Simulation summary

Formula  Symmetry  System  Functional  Remark  Result
AlB2-type ScB2  -  structure optimized with r2SCAN  HSE06 + Boltzmann transport with a constant relaxation time  the same calculation in r2SCAN missed its lab check on Hall coefficients for a constant mean free path; a component's sign depends on the scattering that is assumed  weak-field ordinary Hall coefficient at 295 K with the magnetic field along the a axis 0.880 ×10⁻¹⁰ m³/C; initial slope dρ_H/dB of the ordinary Hall resistivity at 295 K for B ∥ c (negative if electron-like) -0.130 ×10⁻¹⁰ m³/C; low-field ordinary Hall constant at 295 K, averaged over field directions (positive if hole-like) 0.543 ×10⁻¹⁰ m³/C
near-interface V_O, monoclinic HfO2(001) on amorphous SiO2  -  3.4 Å into the monoclinic HfO2 layer from interface 1, 3-fold coordinated by Hf  DFT-r2SCAN  one site in one model; one charge is only metastable; the same calculation in HSE06 missed its lab check  E(0/-1) − E_v, m-HfO2 4.63 eV
O2 interstitial in amorphous In-Zn oxide with a cation ratio of In:Zn = 1:3  -  at a site beside a void where it rests at charge 0 as a triplet O2 molecule, with O bonded to Zn at 2.36 Å, and O bonded to Zn at 2.31 Å  DFT-HSE06  a learned potential made the glass; not checked against measurements, and a related check on crystals missed; one site in one model; includes a lasting rearrangement of the glass  defect correlation energy U_eff 0.44 eV
GeO2-on-germanium system with (111) substrate orientation  -  Ge atom (bonded to 1 H at 1.52 Å and 3 Ge at 2.43 to 2.46 Å; 0.9 Å into the Ge from the interface) in a stack  PBEsol ΔSCF on HSE06 geometries  atoms' shifts narrowly missed their lab check; one small model of the interface  Ge 2p core-level shift with respect to the mean binding energy in the germanium interior -0.02 eV; Ge 2p binding-energy shift in the initial-state approximation, referenced to the mean line inside the germanium -0.20 eV; Ge 2p final-state shift vs. the mean BE inside the Ge layer 0.18 eV
amorphous InGaZnO_x (In/Ga/Zn molar ratio 2/1/1)  -  In atom (bonded to 5 O at 2.09 to 2.36 Å), undefected host, quenched structure no. 3  DFT-r2SCAN  such values missed their lab check, which had only other elements; a learned potential made the glass  quadrupole coupling constant C_Q of ¹¹⁵In -149 MHz; electric-field-gradient (EFG) asymmetry η 0.76
wurtzite BeO  P63mc  C on O's site next to a vacancy of O, in the lowest form on its migration path  DFT-HSE06  a rival form or path lies close; not checked against measurements  lowest principal value of the force dipole tensor at defect charge q = 0 (positive when it dilates the crystal) 9.0 eV; second-largest principal component of the elastic dipole tensor for charge state 0 (positive if the defect expands the lattice) 15.7 eV; elastic dipole tensor, max. principal value (q = 0, > 0 for expansion) 16.8 eV
interstitial H near a-SiO2 on a-InGaZnO4, model 2  -  depth of 0.4 Å in amorphous SiO2 from interface 2, 1 O neighbor(s) in charge state +1, 1 Zn neighbor(s) in charge state -1, E_F = E_VBM of a-InGaZnO4, referenced to molecular H2  DFT-HSE06  one site in one model; its depth differs with its charge; not checked against measurements  defect formation energy E_f for q = +1 -3.40 eV; defect formation energy E_f for q = -1 3.44 eV
bare α-Al2O3(0001)  -  surface Al atom (bonded to 3 O, and to Br of the adsorbate; 0.5 Å above the adsorbate-free surface's top heavy atom) beside reacted SiBr4 (split into Br3Si (on Al and O) and Br (on Al)), coverage 0.73 per nm²  r2SCAN+rVV10  other products may be lower  minimum Al–O bond length 1.76 angstrom; longest Al-O bond distance 1.77 angstrom; surface–adsorbate Al–Br bond length 2.30 angstrom
amorphous InGaZnO4 generated with a cooling rate of 3 K/ps  -  O atom (bonded to 2 In and 2 Zn at 1.90 to 2.21 Å), undefected host, quenched structure no. 7  DFT-r2SCAN  such values missed their lab check; a learned potential made the glass  ¹⁷O quadrupole coupling C_Q (eQV_zz/h) -2.79 MHz; electric-field-gradient (EFG) asymmetry η 0.26
Al-doped polar orthorhombic HfO2 (Pca2₁) with Al on 6.25% of cation sites and charge-compensating vacancies on 1.56% of O sites  -  (001) film biaxially strained by +2%, one Hf30Al2O63 SQS, P reversal in 32 f.u., lowest path found, path unconstrained  r2SCAN+rVV10  not checked against measurements; the path passes a structure below both polar states; its saddle is one of uniform reversal  energy barrier for polarization reversal 32.9 meV per formula unit
hydroxylated m-HfO2(-111) slab with 2.3 singly coordinated and 2.3 bridge-bonded OH groups per nm² of surface  -  surface Hf atom (bonded to 6 O and H; 1.9 Å below the adsorbate-free surface's top heavy atom) beside intact adsorbed B2H6, at a coverage of 0.76/nm²  PBEsol ΔSCF on r2SCAN+rVV10 geometries  its lab check passed, but had no case like this; at best metastable, as a reacted form is lower; less sure for a transition metal in a compound  Hf 4f7/2 binding energy shift relative to the substrate peak 0.17 eV
amorphous In-Ga-Zn oxide (In:Ga:Zn = 1:1:4)  -  Zn atom (bonded to 5 O; to 4 O without the defect; 3.88 Å from the defect) at interstitial H (charge -1; as H on metal; nearest metals Zn at 1.6 Å, Zn at 1.9 Å, Zn at 2.6 Å, Zn at 2.8 Å and Zn at 2.9 Å)  DFT-r2SCAN  not checked against measurements; a learned potential made the glass; usually not the lowest form at this charge; includes a lasting rearrangement of the glass; without the cell's charged background, about 0.2 eV higher per unit of positive charge; with the core hole its sign may differ  Zn 1s XPS binding energy shift (initial-state approximation) referenced to the mean of all Zn sites in the defect-free film -0.37 eV; Zn 1s BE shift (initial state only, same atom, defective minus pristine) -0.16 eV
penetration of atomic hydrogen into the aluminum-terminated (110) surface of Al3Ta  -  the most weakly bound atom of an adsorbed layer of 10.0 H atoms/nm² (7 per cell), with the others left on the surface, from its most stable site on the surface to that up to 2.15 Å deep, no tunneling  BEEF-vdW + harmonic transition-state theory on rescaled rev-vdW-DF2 geometries and vibrations  not checked against measurements  log₁₀[k(200 °C)/s⁻¹] 2.4; log₁₀[k(300 °C)/s⁻¹] 4.3; log₁₀[k(400 °C)/s⁻¹] 5.6
gas-phase dissociation i-C3F7 → CF3CCF3 + F  -  parent molecule: heptafluoroisopropyl radical  PBE0-D3(BJ)//ωB97X-D3(BJ)  not checked against measurements  bond dissociation energy D_0 5.07 eV
clean W(100)  -  one impact of a neutral 25 eV He atom, normal incidence, impact parameters 1.46 and 1.59 Å to two top-layer W atoms, slab at 0 K, depth measured from the topmost host atom, positive inward  r2SCAN molecular dynamics  one trajectory, not a mean  E_k(slab) after 0.4 fs 0.00 eV; E_k(slab) after 2.3 fs 0.00 eV; E_k(slab) after 4.1 fs 0.00 eV; E_k(slab) after 6.1 fs 0.00 eV; E_k(slab) after 8 fs 0.00 eV; E_k(slab) after 10.2 fs 0.04 eV
capture of a free electron by vapor-phase CF3CF2CHF2 with dissociation to C2F5⁻ + CHF2  -  parent molecule: 1,1,1,2,2,3,3-heptafluoropropane  B2GP-PLYP-D3(BJ)//ωB97X-D3(BJ)  not checked against measurements  thermochemical reaction threshold ΔE(0 K) 1.97 eV